Computed values

formula; case; functional; remark; q(EF = E_VBM), a-Si3N4 [e]; q(EF = E_CBM), a-Si3N4 [e]
substitutional B on the Si site near the Si3N4 surface covered with SiO2; mixed N/O coordination (1 N, 3 O), 0.8 Å inside a-SiO2 from interface 2; hybrid DFT (HSE06); "one site in one model; shallow levels aren't counted"; 0.00; -1